{"compound": "Sc3Co2Ga", "space_group": "P4/mmm", "method": "LDA", "magnetic moment [μB/atom]": 0.00}
{"compound": "CdTl2SiSe4", "space_group": "I-42m", "method": "HSE06", "formation enthalpy [eV per atom]": -0.58}
{"compound": "Ca4AsSeSCl", "space_group": "I-4m2", "system": "-1% [100] uniaxial strain", "method": "B3LYP", "calculated bandgap [eV]": 2.64}
{"compound": "RbClF2", "space_group": "C2/m", "method": "PBEsol", "elastic-constant Debye temperature TD [K]": 119.1}
{"compound": "PtNi3", "space_group": "R-3m", "method": "PBEsol+SOC", "density of states within about 0.4 eV of the Fermi energy [states/eV per atom]": 1.574, "largest on-site spin moment [Bohr magnetons]": 0.613, "magnitude of the largest atomic orbital magnetic moment [Bohr magnetons]": 0.099}
{"compound": "Ag2CuSbSe4", "space_group": "I-4", "method": "LDA", "formation enthalpy [eV per atom]": -0.07}
{"compound": "Cd2HgAsI3", "space_group": "Pm", "method": "r2SCAN", "mean bond length at the Cd site for 4-fold coordination [angstrom]": 2.814}
{"compound": "ZnAl4As4S", "space_group": "R3m", "system": "+2.4% (0001) biaxial strain", "method": "PBEsol", "remark": "doubtful", "⟨ε∞⟩": 9.073, "isotropically averaged refractive index n(λ → ∞)": 3.012}